Calculated properties

[HSE06 hybrid DFT] Ga₅Sb₃Se₃ [Pmm2, No. 25] (remark: doubtful: it includes the strain energy of another functional's geometry): formation energy from the elements = -0.42 eV per atom
[HSE06 hybrid DFT] Al₂In [I4/mmm, No. 139] (remark: doubtful: it relaxed to a cell whose proportions differ from the given one's by over 8%): formation energy from the elements = 0.14 eV per atom
[r²SCAN+rVV10] Sc₂SeTe₂ [R3m, No. 160]: formation energy from the elements = -1.55 eV per atom
[revTPSS] Cr₂Hf₂MoW [C2/m, No. 12] (remark: doubtful: it includes the strain energy of another functional's geometry): formation energy from the elements = -0.09 eV per atom
[DFT (PBEsol)] Al₂Fe₅Ga [P4₂/mmc, No. 131]: formation energy from the elements = -0.23 eV per atom
[DFT-LDA] Fe₂In₂Ir₂TiZr [P4̄m2, No. 115] (remark: doubtful: it includes the strain energy of another functional's geometry): formation energy from the elements = -0.39 eV per atom
[AM05] Al₂N₈Sc₃Y₃ [R3m, No. 160] (remark: doubtful: it includes the strain energy of another functional's geometry): formation energy from the elements = -1.57 eV per atom
[SOGGA] Ag₃CdTi₄Zr₄ [I4mm, No. 107]: formation energy from the elements = -0.07 eV per atom
[DFT-LDA] AgNi [P4/mmm] (remark: doubtful: it includes the strain energy of another functional's geometry): formation energy from the elements = 0.33 eV per atom
[r²SCAN+rVV10] Fe5WSi4 [P4/mmm]: formation energy from the elements = -0.21 eV per atom
[HSE06 hybrid DFT] S₄Te₄VW₃ [P3m1, No. 156] (remark: doubtful: it includes the strain energy of another functional's geometry): formation energy from the elements = -0.32 eV per atom
[DFT (PBEsol)] Ge₂Na₂Se₅ [P2₁/c, No. 14]: formation energy from the elements = -0.56 eV per atom
[SevenNet-l3i5 (machine-learned potential)] MgAg2SnS4 [P-42m]: formation energy from the elements = -0.54 eV per atom
[DFT (PBEsol)] As₂Ga₃InP₂ [Cm, No. 8]: formation energy from the elements = -0.31 eV per atom
[r2SCAN meta-GGA] CaSn₂Te₃ [Immm, No. 71]: formation energy from the elements = -0.79 eV per atom
[PET-OMat-S (machine-learned potential)] CNVZr [P4mm, No. 99]: formation energy from the elements = -0.96 eV per atom